Calculated properties

When InAuCu2Sn8 (space group I4/mmm, no. 139) is calculated with r²SCAN (remark: without LO-TO splitting), the highest-frequency Γ mode without LO–TO splitting is 151 cm-1.
We ran PET-OMat-S (machine-learned potential) on hexagonal zirconium monoxide (remark: without LO-TO splitting) and found that its highest-frequency Γ mode without LO–TO splitting is 533 cm-1.
When KLaGe2O6 (space group Imm2) is calculated with r²SCAN+D3(BJ) (remark: without LO-TO splitting), the highest-frequency Γ mode without LO–TO splitting is 821 cm-1.
We ran r²SCAN on Pb4GeS4Se (space group R3m, no. 160) (remark: without LO-TO splitting) and found that its highest-frequency Γ mode without LO–TO splitting is 240 cm-1.
We ran PET-OMAD-S (machine-learned potential) on Rb2HgGeSe4 (space group I-42m, no. 121) (remark: without LO-TO splitting) and found that its highest-frequency Γ mode without LO–TO splitting is 259 cm-1.
When RbLiCl2 (space group P4/nmm) is calculated with PBEsol (remark: without LO-TO splitting), the highest-frequency Γ mode without LO–TO splitting is 395 cm-1.
We ran PBEsol on ordered Mg0.6Zn0.4Te (space group I-4m2, no. 119) (uniaxial [001] strain of +2.25%, laterally clamped) (remark: without LO-TO splitting) and found that its highest-frequency Γ mode without LO–TO splitting is 290 cm-1.
When CsK2P (space group Fm-3m, no. 225) is calculated with r²SCAN (remark: without LO-TO splitting), the highest-frequency Γ mode without LO–TO splitting is 127 cm-1.